Simulation summary

Q: What does LAK on r²SCAN geometries give for an In atom (with a share of the trapped electrons; neighbours O at 2.07, 2.15, 2.19 and 2.30 Å; nearest metal In at 2.96 Å; 1.95 Å from the defect) at an O vacancy (charge 0; the missing O was bonded to 3 In; nearest metals In at 1.9 Å, In at 2.0 Å, In at 3.0 Å, Zn at 3.3 Å and In at 3.6 Å) in a-InGaZnO$_4$ at a low density of 4.75 g/cm³ (remark: such values missed their lab check, which had only other elements; a learned potential made the glass)?
A: The ¹¹⁵In quadrupole coupling C_Q (eQV_zz/h) is 209 MHz and the electric field gradient asymmetry parameter is 0.11.

Q: What does rev-vdW-DF2 give for an ordered monolayer of the alkyne C6H10 (Si-H* + R-C≡CH → Si-CH=CHR*, R = butyl) on Si(100)-(2×1):H with one H per dimer Si (packing density 3.38 molecules/nm², 2 per supercell)?
A: The no. of gauche bonds in tails is 0 per cell, the average number of bonds between adsorbate and surface, N$_b$ is 1 per molecule and the mean C_ads–Si_surf bond length is 1.87 Å.

Q: What does r²SCAN+rVV10 give for the reaction [C4H9S]* + HfCl4 → Cl* + [C4H9S]HfCl3 at a full inhibitor layer of butanethiol (bound by BuSH → C4H9S* + ½ H2; 5.9 per nm²) on clean Mo(110) (slab cell with a surface area of 1.54 nm²) (remark: not checked against measurements; from a constrained structure, not a true saddle; the top may be a constrained point on the way into the layer)?
A: The TS energy relative to separated reactants is 2.67 eV.

Q: What does DFT-r2SCAN give for an O atom (neighbours Ga at 1.87 Å (which has 4 O), Zn at 1.93 Å (4 O), Zn at 2.00 Å (5 O), Zn at 2.01 Å (4 O)) in amorphous gallium-zinc oxide (1:2 Ga:Zn) (defect-free quenched configuration #2) (remark: not checked against measurements; a learned potential made the glass)?
A: The O 1s XPS binding energy shift (initial-state approximation) referenced to the mean of all O sites in the defect-free film is -0.13 eV.

Q: What does r²SCAN+rVV10//rev-vdW-DF2 give for SiH$_3$_ad → SiH$_2$_ad + H_ad on TiSi$_2$(021) (C49 phase, Si termination, axes b > c > a) (remark: the same calculation in rev-vdW-DF2 missed its lab check)?
A: The activation energy from the adsorbed reactant is 0.63 eV.

Q: What does rev-vdW-DF2//r²SCAN+rVV10 give for the reaction O-[C3H9Si]* + Ir(acac)3 → O-Ir(acac)2* + [C3H9Si]acac (Ir(acac)3 = tris(acetylacetonato)iridium) at a full inhibitor layer of (dimethylamino)trimethylsilane (bound by SiMe3(NMe2) + H* → SiC3H9* + C2H7N; 2.8 per nm²) on amorphous SiO2 with 4.1 OH per nm² (1.45 nm² cell) (remark: not checked against measurements; from a constrained structure, not a true saddle; one patch of a glass that a learned potential made; the slab has a lower form)?
A: The TS energy relative to separated reactants is 4.40 eV.

Task: estimate the CCSD(T)//PBE0-D3(BJ) result for the gas-phase reaction MoHF5 → MoF5 + H (remark: not checked against measurements).
Answer: bond dissociation energy at 298 K (as an enthalpy) 122.3 kJ/mol

Q: What does RPBE ΔSCF on r²SCAN+rVV10 geometries give for an F atom (bonded to Si, and to Ru of the surface) of intact adsorbed SiMe3F on Ru(0001), with a quarter layer of O in hcp hollows (2×2) (coverage 0.99 per nm²) (remark: not checked against measurements)?
A: The core-level F 1s binding-energy shift (relative to F bonded to Si in gaseous SiMe3F, after adding the adsorbate-free surface's work function) is -0.66 eV.

Task: estimate the DFT-PBEsol result for a (001) rs-SrO/rs-BaO SL (cation planes per layer: 1 and 1 alternating, stress: 0, space group: P4mm, axes: pseudocubic, a ≤ b) (remark: not checked against measurements).
Answer: a-axis lattice constant 5.303 Å, b 5.303 Å, c lattice parameter 5.391 Å and V$_f$.u. 37.90 Å³

Task: estimate the r²SCAN-D4/SMD//B3LYP-D4 result for hydrolytic Si–Cl bond cleavage by aqueous acid (H$_3$O⁺) in the SiH$_2$(SiH$_3$)–Cl cluster model of halogen-etched Si (1 M etchant, 3 more waters treated explicitly, associative channel) (remark: this method missed its lab check; probably too high, as the hydronium must stay beside the bond).
Answer: Gibbs energy of activation at 25 °C taken as the largest increase from the reactants or any preceding minimum 59.8 kJ/mol and lg(k/s⁻¹) per bond from Eyring theory at 25 °C and c(etchant) = 1 mol/L 2.3

Task: estimate the r²SCAN on HSE06 geometries result for H$_{\mathrm{i}}$–F$_{\mathrm{i}}$ in m-HfO$_2$ (charge -1, spin 1/2, about C1 symmetry, nucleus: Hf with 7 O at 2.04 to 2.25 Å, 3.52 Å from the atom with the most spin) (remark: hardly checked against measurements for such a metal; this charge is never the stable one; the orbital term is left out, and may be large; the isotropic part lacks core polarization).
Answer: A$_{iso}$(¹⁷⁷Hf) 9.17 MHz and axial hyperfine constant b of hafnium-177 with A∥ = a + 2b -0.39 MHz

Task: estimate the optB88-vdW//rev-vdW-DF2 result for H$_2$O(ads) → OH(ads) + H(ads) on Rh(111) at a CO precoverage of 9.9 nm⁻² (lateral cell area: 1.01 nm²) (remark: not checked against measurements).
Answer: ΔE$_{rxn}$ (species adsorbed separately) 0.74 eV